Calculated properties

When Hf$_{3}$Y$_{2}$CsN$_{6}$ (space group P-3m1) is calculated with r2SCAN, for its lowest face, the work function Φ is 2.03 eV.